DFT results

When Al2SiTe [I-42d] is calculated with r²SCAN+rVV10, the theoretical band gap is 1.23 eV.
We ran r²SCANh on SrMg8Cd3S12 [#1] and found that its theoretical band gap is 3.74 eV.
We ran TASK on BaCu2O2 [#141] and found that its theoretical band gap is 2.18 eV.
We ran HSE06 on akimotoite (magnesium metasilicate) and found that its theoretical band gap is 8.14 eV. As measured, MgSiO3 (enstatite, Pbca) has a band gap of 8.8 eV (300 K, normal-incidence specular reflectance).